Simulation summary

When LiCo3Rh4 (I4/mmm, No. 139) is calculated with DFT (r2SCAN), the atomic volume is 12.8 Å^3/atom.

When ScCrRh6C (F-43m, No. 216) is calculated with DFT-PBE, the heat of formation is -0.33 eV/atom.

We ran DFT (r2SCAN) on KCu(NO3)2 (R-3, No. 148) and found that its magnetic moment per atom is 0.00 μB per atom.

When Sm2Pt2Sb (P4/mbm, No. 127) is calculated with DFT-PBE, the heat of formation is -1.08 eV/atom.

We ran r2SCAN+U on Tl2Fe2Cr2O11 (R3m, No. 160) and found that its heat of formation is -1.37 eV/atom.

We ran r2SCAN+rVV10 on Cs2Hg3I8·H2O (Cm, No. 8) and found that its density is 5.41 g/cm³, its decomposition energy (negative if stable) is -4 meV per atom and its atomization energy per atom is 2.29 eV/atom.

We ran r2SCAN+U on potassium hexafluorocobaltate(III) (Fm-3m, No. 225) and found that its heat of formation is -2.72 eV/atom.

We ran DFT (r2SCAN) on Cr3ReO8 (P2/m, No. 10) and found that its heat of formation is -2.09 eV/atom.

We ran rev-vdW-DF2 on BiI3-type dysprosium(III) iodide (remark: 4f moments left out) and found that its magnetic moment per atom is 0.00 μB per atom.

We ran r2SCAN+rVV10 on HfSe5 (Cmcm, No. 63) and found that its DOS(EF) is 0.004 per eV per atom.

When NaAu2AsP2 (C2/c, No. 15) is calculated with r2SCAN+rVV10, the magnetic moment per atom is 0.00 μB per atom.

We ran DFT (r2SCAN) on NaMn3Fe2S6 (C2) and found that its density is 3.20 g/cm³, its decomposition energy (negative if stable) is 30 meV per atom, its atomization energy per atom is 4.08 eV/atom and its DOS(EF) is 0.23 per eV per atom.